Calculated properties

1. CuZrF₆·4H₂O (space group P2₁/c), neutral O vacancy, Wyckoff position 4e at (0.25, 0.62, 0.43), O-rich limit: r2SCAN+rVV10 ΔE_f 3.7 eV
2. NdNi₄Cd (100) surface (space group F4̄3m), top layer half a layer of Cd, then 2 Ni: r2SCAN isotropic part of the surface stress tensor (positive for tension) 1.3 N/m
3. ZnGeAsP (space group I212121), (001) surface, ending in half a plane of As over ZnGe, from the bulk band edges: r2SCAN conduction band minimum below the vacuum level 4.1 eV
4. cubic BAs (space group F-43m), C on As's site next to a vacancy of As: HSE06 (remark: C_As–v_As(-1) can rearrange into a lower defect; C_As–v_As(-2) can rearrange into a lower defect; at or just beyond a band edge in HSE06) charge-state transition level (-2/-1) referenced to the VBM 1.88 eV, charge-state transition level (-2/-1) under the CBM -0.05 eV
5. wilhelmkleinite (ZnFe₂(AsO₄)₂(OH)₂), (011) surface, top layer O, then half a layer of Zn and OH: r2SCAN+U energy of filled surface states above the top of the valence band 0.71 eV, isotropic part of the surface stress tensor (positive for tension) 0.3 N/m
6. TiFeRuSi (space group F4̄3m), Ti vacancy, Δμ at the growth limit of lowest defect ΔH_f: r2SCAN with HSE06 band edges E_form at the VBM (q = -4) 4.84 eV
7. Cu₆ZnO₈ (space group Fm3̄m), neutral O vacancy, O-rich growth conditions: r2SCAN ΔE_f 2.0 eV
8. Ge₇Si₉ (120) surface (space group P1), top layer Ge₃Si₅, then Ge₄Si₄: r2SCAN work function Φ 4.8 eV